DFT results

compound, case, functional, remark, result
"free-standing (010)-oriented film of polar orthorhombic HfO2 (Pmn21, 2 cation layers thick)", "indices in the a, b, c = 3.4, 5.1, 3.8 Å setting, adsorbate-free", r2SCAN+rVV10, not checked against measurements, "average Bader charge per cation in cation layer 1 from each surface, both sides averaged 2.59 e"
free-standing (001) slab of monoclinic (P21/c) ZrO2 with 4 cation layers, "2 O per face in a 27 Å² surface unit cell, each replaced with 2 F", r2SCAN+rVV10, not checked against measurements, "average Bader charge per cation in cation layer 1 from each surface, both sides averaged 2.77 e; average Bader charge per cation in cation layer 2 from each surface, both sides averaged 2.68 e"
"freestanding Hf0.5Zr0.5O2 membrane with (110) faces and 6 cation layers, derived from the tetragonal P42/nmc polymorph", "indexed on a 3.6 × 3.6 × 5.2 Å cell, Hf and Zr in alternate planes, 2×1 cell, bare, held to its symmetry", r2SCAN+rVV10, not checked against measurements; keeps its phase only while its symmetry is held, "average Bader charge per cation in cation layer 1 from each surface, both sides averaged 2.60 e; average Bader charge per cation in cation layer 2 from each surface, both sides averaged 2.67 e; average Bader charge per cation in cation layer 3 from each surface, both sides averaged 2.67 e"